Calculated properties

crystal, case, functional, remark, result
"amorphous SiO2 with 4.1 OH per nm², carrying the product of Ru(chd)(CO)3 → Ru(chd)(CO)2* + CO", "reaction Ru(chd)(CO)2* + H2 → RuH(CO)2(chd·H)*, 1.45 nm² supercell", HSE06-D3(BJ)//r2SCAN+rVV10, not checked against measurements; one patch of a glass that a learned potential made; the precursor's own reaction is doubtful; the slab has a lower form, activation barrier (from the adsorbed state) 1.36 eV; transition-state energy (relative to the separated reactants) 1.34 eV; reaction energy (from the separated reactants to the adsorbed products) -0.21 eV
(0001) face of beta-Si3N4 bearing 6.0 fluorine atoms and 6.0 NH groups per square nanometer, "etch step (*N)2(*NH)SiF + HCl(g) → (*N)2SiClF···*NH2 (HCl adding across the Si-N back bond (to *NH)), 1.50 nm² surface cell", HSE06-D3(BJ)//r2SCAN+rVV10, r2SCAN+rVV10 missed its lab check on barriers, activation barrier (from the adsorbed state) 1.33 eV; transition-state energy (relative to the separated reactants) 1.05 eV; reverse barrier 0.25 eV; overall barrier (largest rise from any state to a later one) 1.33 eV